Calculated properties

[r2SCAN+rVV10] InSiPS (Pmn2_1, #31): magnetization M = 0.00 μ_B/atom
[DFT-r2SCAN] Fe4CoAlSi4 (P4mm, #99): shear modulus μ = 139 GPa, elastic modulus (E) = 353 GPa